Calculated properties

(101) surface of α-cristobalite SiO2 with a single-silanol density of 4.9 nm⁻², etch step (*O)Si(OH)3 + HF(g) → *OH + SiF(OH)3(g) (HF breaking the last Si-O back bond; once the site has reacted with 2 H2O), 1.63 nm² cell | r²SCAN+rVV10 | highest occupied level of the slab (after the step, with any gaseous product gone, relative to vacuum): -7.86 eV | lowest unoccupied level of the slab (after the step, with any gaseous product gone, relative to vacuum): -1.39 eV | change in the cell's outward dipole (after the step, with any gaseous product gone, from the surface before the step): 0.27 e Å
amorphous InGaZnO_x (In/Ga/Zn molar ratio 2/1/2), O atom (neighbours Ga at 1.95 Å (which has 4 O), Zn at 2.08 Å (4 O), In at 2.12 Å (6 O), In at 2.27 Å (6 O); 2.77 Å from the defect) at an O vacancy holding two H (charge 0; as two H on metals; the missing O was bonded to 2 In, 1 Ga and 1 Zn; nearest metals Zn at 1.9 Å, In at 2.2 Å, Ga at 2.3 Å, In at 2.6 Å and Zn at 3.1 Å) | LAK ΔSCF on r²SCAN geometries (remark: not checked against measurements; a learned potential made the glass; includes a lasting rearrangement of the glass) | core-level O 1s binding-energy shift (relative to its element's mean in the defect-free film): 0.17 eV
gas-phase reaction Zr(CH3O)(MeCp)2(CH3) → Zr(HCHO)(MeCp)2 + CH4 | transition-state theory on ωB97M-V//PBE0-D3(BJ) with Lindemann falloff (remark: this method missed its lab check on main-group rates) | log10 of the rate constant in s⁻¹ (300 °C, in 100 Pa of N2): -1.5
Mo(CH2CHCH2)Cp(CO)2 adsorbed on Mo(110) precovered with 2.9 CH2CHCH2 per nm², 1.75 nm² cell | optB88-vdW//rev-vdW-DF2 (remark: the same calculation in rev-vdW-DF2 missed its lab check on clean surfaces; the layer rearranges into a higher form than its reference, and a lower one may exist; an adsorbed state may be short-lived; it may split as it lands; the search may have missed a lower arrangement of the layer) | change in adsorption energy from the clean surface (positive if weaker): 2.39 eV
polar orthorhombic (Pca21) ZrO2 with Y on 6.25% of the cation sites and Ta on 6.25% of the cation sites, stress-free, one quasi-random Zr28Y2Ta2O64 cell, single domain, axis 1 the long one and 3 along the polarization as counted from fluorite | DFT-HSE06 (remark: not checked against measurements) | piezoelectric constant e33: -1.43 C/m² | piezoelectric constant e31: -2.13 C/m² | piezoelectric constant e32: -1.78 C/m² | piezoelectric constant e15: -0.33 C/m² | piezoelectric constant e24: 0.67 C/m²
Σ3 [1-10] symmetric tilt GB with (112) boundary plane in fcc Au | RPBE (remark: the same calculation in r2SCAN missed its lab check; sensitive to the k-points) | grain boundary energy: 0.165 J/m²
wet-etch step in which aqueous HF cleaves the Si-Si bond of the Si(GeH3)(SiH3)(OH)-SiH3 cluster representing SiGe, 3 further explicit waters, etchant at 1 mol/L, associative path | ωB97M-V/SMD//B3LYP-D4 (remark: this method missed its lab check) | Gibbs energy of the reactant complex relative to the separated reactants (25 °C): 20.3 kJ/mol | Gibbs energy of the first transition state relative to the separated reactants (Si-F forms and 2 H transfers, 25 °C): 55.8 kJ/mol | Gibbs energy of the intermediate relative to the separated reactants (adduct, 25 °C): 48.7 kJ/mol | Gibbs energy of the second transition state relative to the separated reactants (Si-Si breaks and 2 H transfers, 25 °C): 90.4 kJ/mol | Gibbs energy of the product complex relative to the separated reactants (25 °C): -87.6 kJ/mol
polar orthorhombic (Pca21) HfO2 with Ti on 6.25% of the cation sites, stress-free, one quasi-random Hf30Ti2O64 cell | DFT-r2SCAN (remark: not checked against measurements) | Hill bulk modulus: 195 GPa | Hill shear modulus: 112 GPa
Ir [Fm-3m], H migration by the interstitial mechanism, no tunneling, under 1 bar of H2, as if the solution stayed dilute and no compound formed | RPBE + harmonic transition-state theory on rescaled r²SCAN geometries and vibrations (remark: the same calculation in r2SCAN missed its lab check on activation energies) | log10 of the permeability in atoms/(m s) (100 °C): -0.8 | log10 of the permeability in atoms/(m s) (400 °C): 8.2 | log10 of the permeability in atoms/(m s) (800 °C): 12.4
bare Ru(0001), C atom (in C9H9O3Ru; bonded to 2 H and C, and to Ru of the surface) of the adsorbed product of the step Ru(dmbd)(CO)3 → C9H9O3Ru* + H* (Ru(dmbd)(CO)3 dissociates at a C-H bond of one of the diene's methyls; dmbd = 2,3-dimethylbutadiene), coverage 0.99 per nm² | RPBE ΔSCF on r²SCAN+rVV10 geometries (remark: its lab check passed, but had no case like this; the product may have lower forms) | core-level C 1s binding energy (from the Fermi level, calibrated to one measured line): 283.59 eV
amorphous InGaZnO4 quenched at 3 K/ps, In atom (bonded to 5 O at 2.08 to 2.21 Å), defect-free, quenched sample 8 | HSE06 on r²SCAN geometries (remark: such values missed their lab check, which had only other elements; a learned potential made the glass) | quadrupole coupling C_Q of ¹¹⁵In: 95 MHz
oxygen vacancy near the a-SiO2/a-InGaZnO4 interface (model 2), 2.1 Å into the amorphous InGaZnO4 from interface 2, at a site bonded to 1 Ga + 2 In + 1 Zn | DFT-HSE06 (remark: one site in one model; a metastable level; the glass itself may hold the carrier; a charge may be bound only by the small cell; this method missed its lab check) | transition level above valence band of amorphous InGaZnO4 (+1/0): 2.60 eV | transition level below conduction band of amorphous InGaZnO4 (+1/0): 0.02 eV | transition level above valence band of amorphous SiO2 (+1/0): 3.34 eV | transition level below conduction band of amorphous SiO2 (+1/0): 4.13 eV
CH2C(CH)O/Rh(111) | rev-vdW-DF2 | net Bader charge on the adsorbate: -0.57 e | work function change on adsorption (one adsorbate per 1.01 nm²): -0.31 eV | highest harmonic wavenumber of the adsorbate: 3108 cm-1
2×1-reconstructed Si(100) slab with both atoms of every dimer singly H-terminated, C atom (in C10H24MoN3; bonded to 3 H and C; one of 6 alike) of the adsorbed product of the step Si-H* + Mo(NtBu)2(NMe2)2 → Si-Mo(NtBu)2(NMe2)* + HNMe2, coverage 0.85 per nm² | r²SCAN ΔSCF on r²SCAN+rVV10 geometries (remark: not checked against measurements; the product may have lower forms) | core-level C 1s binding-energy shift (relative to C bonded to 3 H and C in gaseous Mo(NtBu)2(NMe2)2): -0.33 eV | initial-state part of the C 1s shift (relative to C bonded to 3 H and C in gaseous Mo(NtBu)2(NMe2)2): 0.77 eV | final-state (screening) part of the C 1s shift (relative to C bonded to 3 H and C in gaseous Mo(NtBu)2(NMe2)2): -1.10 eV
amorphous In-Ga-Zn oxide (In:Ga:Zn = 3:1:1), O atom (bonded to 4 In; 3.39 Å from the defect) at interstitial H (charge +1; as a hydroxyl; nearest metals Zn at 2.4 Å, In at 2.6 Å, Ga at 2.7 Å, In at 3.1 Å and In at 3.1 Å) | HSE06 on r²SCAN geometries (remark: such values missed their lab check; a learned potential made the glass) | quadrupole coupling C_Q of ¹⁷O: -2.00 MHz
clean (-111)-oriented monoclinic HfO2 surface, N atom (in C4H12NSi; bonded to H, C and Si, and to Hf of the surface) of reacted SiH2(NHtBu)2 (split into C4H12NSi (on Hf and O) and C4H10N (on Hf)), coverage 0.76 per nm² | PBEsol ΔSCF on r²SCAN+rVV10 geometries (remark: its lab check passed, but had no case like this; other products may be lower) | core-level N 1s binding energy (from the vacuum level of the adsorbate-free surface, calibrated to one measured line): 404.65 eV